Computed values

We ran rev-vdW-DF2 on the elementary reaction *Al(Me-amd)(C<sub>2</sub>H<sub>5</sub>)<sub>2</sub> → *Al(Me-amd)(C<sub>2</sub>H<sub>5</sub>) + *C<sub>2</sub>H<sub>5</sub> on RuAl(110) (Al/Ru termination) (Me-amd: N,N'-dimethylacetamidinate) and found that its d<sub>TS</sub>(Al-C), breaking bond is 2.37 Å, its modulus of the imaginary harmonic frequency of the transition structure on a rigid slab is 105 cm⁻¹, its transition-state net Bader charge of the adsorbate is -0.34 e and its ZPE(TS) − ZPE(reactant state) is -0.02 eV.